First-principles data

a shorted capacitor of polar (Pca21) ZrO2 (001) between Al(111) electrodes, 8 cation planes thick, fcc Al strained to fit the film, abrupt single-domain model, polarization counted from cubic fluorite; PBEsol in Quantum ESPRESSO on r2SCAN+rVV10 geometries (remark: the same calculation in HSE06 missed its lab check; the electrode is strained by up to 6.5%); electron Schottky barrier height with polarization pointing away from the interface 1.16 eV; electron Schottky barrier height with polarization pointing toward the interface 1.23 eV; EF − EV at the interface that the polarisation points away from 2.66 eV; hole barrier Φh at the interface with positive bound polarization charge 2.59 eV
MFM capacitor of tetragonal (P4mm) KNbO3 (001) with its Co-terminated CoAl(001) top and bottom electrodes shorted, 17 cation planes thick, ending in NbO2, CsCl-type CoAl strained to fit the film, abrupt single-domain model; PBEsol on r2SCAN+rVV10 geometries (remark: the same calculation in HSE06 missed its lab check; sensitive to the k-mesh; carriers spilled into the film in r2SCAN+rVV10, so barriers and fields reflect a pinned band edge, not the interface); electron Schottky barrier height with polarization pointing away from the interface 0.33 eV; electron Schottky barrier height with polarization pointing toward the interface -0.38 eV; EF − EV at the interface that the polarisation points away from 1.22 eV; hole barrier Φh at the interface with positive bound polarization charge 1.92 eV
short-circuited V(110)/wurtzite AlN(0001)/V(110) capacitor, 8 cation planes thick, bcc V strained to fit the film, abrupt single-domain model; r2SCAN+rVV10 (remark: the same calculation in HSE06 missed its lab check); electron Schottky barrier height with polarization pointing away from the interface 1.77 eV; electron Schottky barrier height with polarization pointing toward the interface 2.90 eV; EF − EV at the interface that the polarisation points away from 3.19 eV; hole barrier Φh at the interface with positive bound polarization charge 2.05 eV
a shorted capacitor of wurtzite Al0.67Sc0.33N (0001) between Hf-ended HfN(111) electrodes, 8 cation planes thick, ordered alloy with zigzag chains of the rarer cation, rock-salt HfN strained to fit the film, abrupt single-domain model; PBEsol with a finer k-mesh on r2SCAN+rVV10 geometries (remark: the same calculation in HSE06 missed its lab check; a band edge is near the Fermi level in r2SCAN+rVV10, so carriers may spill into the film); electron Schottky barrier height with polarization pointing away from the interface 0.49 eV; electron Schottky barrier height with polarization pointing toward the interface 0.09 eV; EF − EV at the interface that the polarisation points away from 2.20 eV; hole barrier Φh at the interface with positive bound polarization charge 2.61 eV
a shorted capacitor of wurtzite AlN (0001) between W(111) electrodes, 8 cation planes thick, bcc W strained to fit the film, abrupt single-domain model; TASK on r2SCAN+rVV10 geometries (remark: the same calculation in HSE06 missed its lab check); electron Schottky barrier height with polarization pointing away from the interface 3.60 eV; electron Schottky barrier height with polarization pointing toward the interface 3.31 eV; EF − EV at the interface that the polarisation points away from 2.40 eV; hole barrier Φh at the interface with positive bound polarization charge 2.69 eV
short-circuited Mo(110)/wurtzite Al0.67Sc0.33N(0001)/Mo(110) capacitor, 8 cation planes thick, ordered alloy with zigzag chains of the rarer cation, bcc Mo strained to fit the film, abrupt single-domain model, with 1 N added for each outermost cation at its top interface, polarized toward the top interface; PBEsol with a finer k-mesh on r2SCAN+rVV10 geometries (remark: the same calculation in HSE06 missed its lab check); electron Schottky barrier height with polarization pointing away from the interface 0.88 eV; electron Schottky barrier height with polarization pointing toward the interface 1.75 eV; EF − EV at the interface that the polarisation points away from 2.04 eV; hole barrier Φh at the interface with positive bound polarization charge 1.17 eV
short-circuited NbN(111)/HfO2(001)/NbN(111) capacitor with a polar Pca2_1 film and N-terminated electrodes, 8 cation planes thick, rock-salt NbN strained to fit the film, abrupt single-domain model, polarization counted from cubic fluorite; HSE06 band edges on the r2SCAN+rVV10 line-up (remark: this method missed its lab check; an electrode reconstructed); electron Schottky barrier height with polarization pointing away from the interface 3.48 eV; electron Schottky barrier height with polarization pointing toward the interface 4.51 eV; EF − EV at the interface that the polarisation points away from 2.76 eV; hole barrier Φh at the interface with positive bound polarization charge 1.73 eV
ferroelectric t-KNbO3(001) (P4mm) between (001)-oriented silver plates with no voltage across them, 16 cation planes thick, ending in NbO2 below and KO above, fcc Ag strained to fit the film, abrupt single-domain model, polarized toward the top interface, reached by spontaneous reversal from the opposite polarity; RPBE on r2SCAN+rVV10 geometries (remark: the same calculation in HSE06 missed its lab check; sensitive to the k-mesh; carriers spilled into the film in r2SCAN+rVV10, so barriers and fields reflect a pinned band edge, not the interface); electron Schottky barrier height with polarization pointing away from the interface -0.58 eV; electron Schottky barrier height with polarization pointing toward the interface 0.51 eV; EF − EV at the interface that the polarisation points away from 2.23 eV; hole barrier Φh at the interface with positive bound polarization charge 1.14 eV